Simulation summary

zinc-blende GaAs, palladium dopant on a gallium site, charge 0, spin 3/2, about Td symmetry, nucleus: As with 3 Ga at 2.45 Å and 1 Pd at 2.46 Å, 2.46 Å from the atom with the most spin, mean of 4 alike by PBEsol on HSE06 geometries (remark: the ground state is unsure) -> quadrupole coupling eQVzz/h of ⁷⁵As 2.04 MHz, net spin on the atom (in its Voronoi cell) 0.240 electrons